Calculated properties

r²SCAN+rVV10 run on Sb(0001) on top of MgO(110) (remark: this method failed a lab check: a work of adhesion's change between two substrates) finished: work of separation = 0.56 J/m², work of adhesion (at most twice the metal's surface energy) = 0.56 J/m², contact angle = 31 degrees
HSE06 run on Se_As substitutional defect at the interface between Pd(001) and GaAs(001), 1.56×10¹⁴ atoms/cm² (remark: a lone dopant may differ; an idealized interface; the same calculation in r2SCAN failed its lab check on Si and Ge) finished: energy relative to the main interface site (in place of As, in the interior of GaAs) = 1.13 eV, energy relative to the main interface site (in place of As, in the fourth atomic layer of GaAs) = 0.37 eV, energy relative to the main interface site (in place of As, in the second atomic layer of GaAs) = 0.00 eV
r2SCAN run on Hf5Ge3/AlGaN2(0001) metal-semiconductor junction finished: interface energy = 0.78 J/m²
HSE06 with spin–orbit coupling run on In0.75Ga0.25As0.9375P0.0625/InAs0.5625P0.4375 on InP0.875Sb0.125(001) finished: electron barrier from the first layer into the second = 0.136 eV, hole barrier from the first layer into the second = 0.128 eV, theoretical first layer's gap = 0.485 eV, theoretical second layer's gap = 0.750 eV
r²SCAN+rVV10 run on film of rhombohedral B6As(10-11) on cubic InAs(110) finished: work of separation = 1.80 J/m², shortest distance across = 2.13 Å, interface dipole = 0.92 eV
r²SCAN+rVV10 run on film of orthorhombic Ge2ON2(110) on cubic AlAs(110) finished: work of separation = 1.25 J/m², shortest distance across = 1.73 Å, interface dipole = 0.21 eV
r²SCAN+rVV10 run on film of cubic La2O3(110) on orthorhombic LaScO3(100) finished: work of separation = 1.56 J/m², shortest distance across = 2.13 Å, interface dipole = -2.27 eV
r²SCAN+rVV10 with HSE06 band edges run on rhombohedral RbDyO2(10-11) covered by monoclinic La2Si2O7(001) (remark: 4f levels left out) finished: valence offset (film less substrate) = -1.73 eV, conduction offset (film less substrate) = 0.19 eV